{"formula": "C3Lu2Mo2", "sg": "C2/m, no. 12", "case": "(001) plane strained biaxially by +0.75%", "xc": "SCAN", "computed band gap [eV]": 0.00}
{"formula": "MoNbS6W", "sg": "P3m1, no. 156", "case": "[11-20] axis strained uniaxially by -1.5%", "xc": "HSE06+D3(BJ)", "density of states within about 0.2 eV of the Fermi level [states/eV per atom]": 0.215, "energy relative to the unstrained cell [meV/atom]": 2.659, "uniaxial stress, positive in tension [GPa]": -3.600}
{"formula": "CrN4RuV2", "sg": "P3m1, no. 156", "case": "[1-100] axis strained uniaxially by -2.4%", "xc": "DFT-r2SCAN", "lattice constant a [Å]": 2.709, "lattice constant c [Å]": 10.66, "density [g/cm³]": 7.505, "mean distance to the nearest neighbour [Å]": 2.023, "shortest distance from N to its first shell of neighbours [Å]": 1.983, "longest distance from N to its first shell of neighbours [Å]": 2.177}
{"formula": "Zr7Ni6", "sg": "R-3m", "xc": "optPBE-vdW", "density of states within about 0.4 eV of the Fermi level [states/eV per atom]": 1.054}
{"formula": "GePt3RuSi3", "sg": "R3, no. 146", "xc": "MACE-MPA-0 (machine-learned potential)", "formation energy [eV/atom]": -0.42}
{"formula": "wurtzite AlSb", "sg": "P63mc, no. 186", "xc": "DFT-PBEsol", "computed band gap [eV]": 0.95, "experiment": "AlSb (F-43m): band gap 1.63 eV (300 K)"}
{"formula": "MoReS2Te2", "sg": "Cm, no. 8", "case": "sheared by +1.2% between the [001] and [010] axes", "xc": "rVV10", "density of states within about 0.4 eV of the Fermi level [states/eV per atom]": 0.304, "energy relative to the unstrained cell [meV/atom]": 0.563, "shear stress [GPa]": 0.670}
{"formula": "WCo4Pt", "sg": "F-43m", "xc": "PBEsol+SOC", "computed band gap [eV]": 0.00}
{"formula": "B2NSb", "case": "sheet, +1.5% biaxial strain in its plane", "xc": "LAK", "ionization potential [eV]": 4.64}
{"formula": "AgSbTl2", "sg": "Amm2, no. 38", "case": "1 GPa", "xc": "DFT-HSE06", "computed band gap [eV]": 0.00}
{"formula": "Sr4Zn", "sg": "I4/mmm, no. 139", "case": "(100) plane strained biaxially by +2.4%", "xc": "DFT-HSE06", "density of states within about 0.2 eV of the Fermi level [states/eV per atom]": 1.052, "energy relative to the unstrained cell [meV/atom]": 5.499, "mean in-plane stress, positive in tension [GPa]": 0.738}
{"formula": "O2RbY", "sg": "R-3m, no. 166", "xc": "PBEsol0", "computed smallest direct gap [eV]": 6.001}
{"formula": "Cl12NiTa2", "sg": "P-1, no. 2", "xc": "rVV10", "formation energy [eV/atom]": -1.39}
{"formula": "ordered In0.25Ga0.375Al0.375As", "sg": "P3m1, no. 156", "xc": "DFT-HSE06", "electron effective mass [m_e]": 0.09}
{"formula": "ordered MgSe0.125Te0.875", "sg": "Fmm2, no. 42", "xc": "DFT-r2SCAN", "formation energy [eV/atom]": -1.10}
{"formula": "PdSc", "sg": "Cmmm, no. 65", "xc": "DFT-HSE06", "density of states within about 0.4 eV of the Fermi level [states/eV per atom]": 0.486}
{"formula": "AsRbS3", "sg": "Immm, no. 71", "xc": "M06-SX", "computed smallest direct gap [eV]": 2.875}
{"formula": "NScTi2", "sg": "R3m, no. 160", "case": "constrained to the Ti2InN lattice", "xc": "DFT-r2SCAN", "density of states within about 0.2 eV of the Fermi level [states/eV per atom]": 0.741, "mean Fermi velocity [10⁵ m/s]": 2.270}
{"formula": "As2B7Bi3Sb2", "sg": "R3m, no. 160", "xc": "DFT-HSE06", "computed smallest direct gap [eV]": 0.855}
{"formula": "ReV", "sg": "P21/m, no. 11", "case": "sheared by +1.5% between the [010] and [100] axes", "xc": "BLYP", "density of states within about 0.2 eV of the Fermi level [states/eV per atom]": 0.633, "mean Fermi velocity [10⁵ m/s]": 5.274}
{"formula": "Cr4TaW4", "sg": "I4/mmm, no. 139", "case": "(001) plane strained biaxially by +2%", "xc": "N12", "computed band gap [eV]": 0.00}
{"formula": "HfCoCu4", "sg": "F-43m", "xc": "DFT-PBEsol", "density [g/cm³]": 10.82, "mean distance to the nearest neighbour [Å]": 2.500, "lattice constant a [Å]": 6.709, "mean distance from the Hf site to its 16 nearest neighbours [Å]": 2.813}
{"formula": "In2S4Sc", "sg": "Imma, no. 74", "xc": "DFT-r2SCAN", "lattice constant a [Å]": 7.654, "lattice constant b [Å]": 7.733, "lattice constant c [Å]": 11.05, "density [g/cm³]": 4.089, "mean distance to the nearest neighbour [Å]": 2.571, "shortest distance from S to its first shell of neighbours [Å]": 2.545}
{"formula": "Fr2TiH6", "sg": "P-3m1", "case": "on the lattice of Fr2HfH6", "xc": "DFT-r2SCAN", "shear modulus (Hill average) [GPa]": 6.44, "Young's modulus (Hill average) [GPa]": 15.91, "elastic constant C11 [GPa]": 25.87, "elastic constant C12 [GPa]": 8.35, "elastic constant C13 [GPa]": 4.00}
{"formula": "CuGeF6", "sg": "P3", "xc": "DFT-PBEsol", "volume [Å³/atom]": 12.2}
{"formula": "orthorhombic Ag3Sn", "case": "(100) plane strained biaxially by -2%", "xc": "DFT-HSE06", "computed band gap [eV]": 0.00, "experiment": "unstrained Ag3Sn (Pmmn): band gap 0 eV (a metal, no gap)"}
{"formula": "Ca2OS", "sg": "I-42d, no. 122", "xc": "PET-MAD-S 1.6 (machine-learned potential)", "elastic constant C11 [GPa]": 159.7, "elastic constant C12 [GPa]": 53.31, "elastic constant C13 [GPa]": 38.45, "elastic constant C33 [GPa]": 46.60, "elastic constant C44 [GPa]": 15.12}
{"formula": "BiCuSr", "sg": "P4/nmm, no. 129", "xc": "DFT-r2SCAN", "lowest optical phonon at the zone centre (negative if imaginary) [cm⁻¹]": -29.51}
{"formula": "CdZr4", "sg": "C2/m, no. 12", "xc": "PET-OMat-S (machine-learned potential)", "formation energy [eV/atom]": -0.01}
{"formula": "MgGeSbAs", "sg": "C2", "case": "C2 order with 67% unlike pairs", "xc": "OFR2", "remark": "doubtful: it includes the strain energy of another functional's geometry", "energy relative to the I212121 order [meV/atom]": -0.014}
{"formula": "Co5Si", "sg": "Cmmm, no. 65", "case": "AFM, alternating (100) planes", "xc": "DFT-PBEsol", "lattice constant a [Å]": 3.418, "lattice constant b [Å]": 10.24, "lattice constant c [Å]": 3.431, "density [g/cm³]": 8.924, "mean distance to the nearest neighbour [Å]": 2.404}
{"formula": "Ca2O4Sn", "sg": "Pbam, no. 55", "xc": "DFT-r2SCAN", "remark": "doubtful", "hole mass (harmonic mean over directions) [m_e]": 3.901}